Calculated properties

We ran MACE-MPA-0 (machine-learned potential) on Ga2AlP3 [I-4m2, #119] (+1.5% biaxial strain in the (001) plane, other dimensions held) and found that its lowest optical phonon at the zone centre (negative if imaginary) is 92.62 cm⁻¹.
When HfZrC2 [R-3m, #166] (+2% biaxial strain in the (0001) plane) is calculated with r2SCAN, the lowest optical phonon at the zone centre (negative if imaginary) is 150.1 cm⁻¹.
When NiCoPtAl3 [P4mm, #99] is calculated with PET-OMat-S (machine-learned potential), the lowest optical phonon at the zone centre (negative if imaginary) is 76.43 cm⁻¹.
We ran r2SCAN on MgCa2TeO6 [Fm-3m, #225] and found that its lowest optical phonon at the zone centre (negative if imaginary) is -214.8 cm⁻¹.
When Mo6PtNi [P4/mmm, #123] is calculated with SevenNet-0 (machine-learned potential) (remark: doubtful: it relaxed to a cell whose proportions differ from the given one's by over 8%), the lowest optical phonon at the zone centre (negative if imaginary) is -87.58 cm⁻¹.
When RbMg2AsSe [I-4m2] (-1.5% biaxial strain in the (001) plane, other dimensions held) is calculated with PBEsol, the lowest optical phonon at the zone centre (negative if imaginary) is 27.32 cm⁻¹.
We ran PBEsol on CdSiMoO6 [P312, #149] (+1.2% uniaxial strain along [1-100]) and found that its lowest optical phonon at the zone centre (negative if imaginary) is -40.81 cm⁻¹, its mean electronic relative permittivity is 5.459 and its long-wavelength refractive index (mean over directions) is 2.337.
When Al2InN3 [Cmc21, #36] (+3% biaxial strain in the (001) plane, other dimensions held) is calculated with PBE, the lowest optical phonon at the zone centre (negative if imaginary) is 124.5 cm⁻¹.